DFT results

[HSE06] Eu2Ge2Se5 (P2_1/c): calculated energy band gap = 1.42 eV
[r²SCAN+U] Mn3NbO8 (Cc): b-axis hole effective mass = 4.8 mₑ, effective mass of holes at 6° to the a-axis = 8.2 mₑ, hole effective mass mh* at 6° from the (001) normal = 31 mₑ
[r²SCAN+rVV10] Y2S (P-3m1): imaginary part of the interband dielectric function at 3 eV = 5.2, imaginary part of the interband dielectric function at 5 eV = 5.7
[r²SCAN+rVV10] La8SbP3Te4 (R-3m): hyperbolic bandwidth = 0.00 eV, average interband contribution to Im(ε) in the 800–2500 nm range = 5.8